Computed values

formula  space group  system  functional  remark  result
Hf₂TiNb₄N₇  No. 44  -  WC  doubtful: it includes the strain energy of another functional's geometry  heat of formation -1.7 eV/atom
Al4ZrC4  P-3m1  +2% uniaxial strain along [1-100], other dimensions held  r2SCAN meta-GGA  -  nearest-neighbor distance averaged over all atoms 2.049 angstrom; d_min(Al–first shell) 1.920 angstrom; longest Al–neighbour distance in the first coordination sphere 2.217 angstrom
Mo₃InTe₃  No. 176  uniaxial strain ∥ [112̄0]: +2%, transverse dimensions constant  PET-OMAD-S (machine-learned potential)  -  ΔE vs. the undeformed cell 1.374 meV/atom; σ_uniaxial (tensile > 0) 0.828 GPa
Re₂S₃Se  No. 156  -  PBE+D3(BJ)  -  heat of formation -0.3 eV/atom